Computed values

* ZrNi4Ag [F-43m], (111) surface, no spin: r2SCAN meta-GGA E_surf 2.2 J m⁻²
* Ni2Pd6Ag [I4/mmm, No. 139]: r2SCAN meta-GGA bulk elastic modulus 175 GPa
* YTi4N5 [R-3m, No. 166]: r2SCAN meta-GGA ΔE_f -1.9 eV atom⁻¹
* BaTh2P2Se2 [I-4]: r2SCAN+rVV10 ρ_calc 7.48 g/cm^3, energy relative to competing phases 162 meV per atom, cohesive energy per atom 5.72 eV atom⁻¹
* Cs2MgTe2 [P42/mcm], (100) surface: r2SCAN+rVV10 valence band maximum below the vacuum level 3.6 eV
* Sr4Ni2O7 [C2/m, No. 12]: r2SCAN meta-GGA bulk elastic modulus 116 GPa
* Li4SnTe4 [Aea2, No. 41]: HSEsol calculated E_g 1.9 eV
* Ba3RuO5 [Pnnm]: r2SCAN meta-GGA (remark: the magnetic order is undecided) magnetic moment per atom 0.0 μB/atom
* Ba2V3MoO4F17 [P1, No. 1]: HSE06 hybrid DFT magnetic moment per atom 0.0 μB/atom
* Zr3Ti3MnSb2 [P-62m, No. 189], (10-10) surface plane: r2SCAN meta-GGA E_surf 1.5 J m⁻²
* Mn22GaB6 [F-43m, No. 216]: r2SCAN meta-GGA magnetic moment per atom 0.0 μB/atom
* Gd2Mo2O7 [I41/a]: r2SCAN+U stabilization energy of the best altermagnetic state over the best non-altermagnetic state -17.8 meV per magnetic atom
* Mn2SiTe4 [P-4m2]: r2SCAN+rVV10 shear modulus μ 14 GPa, modulus of elasticity in tension 35 GPa
* RaTi2Sb2 [I4/mmm], (001) surface: r2SCAN meta-GGA E_surf 0.6 J m⁻²
* WFeSi [F-43m]: r2SCAN meta-GGA ρ_calc 10.62 g/cm^3, energy relative to competing phases 97 meV per atom, cohesive energy per atom 5.93 eV atom⁻¹
* Sr2CoTeSe5 [Pnma, No. 62]: r2SCAN meta-GGA ΔE_f -1.1 eV atom⁻¹